DFT results

Sn$_{15}$Be$_{16}$AgAs$_{32}$ in P$\bar{4}$
functional: r2SCAN meta-GGA
shear modulus G: 38 GPa
Young modulus: 96 GPa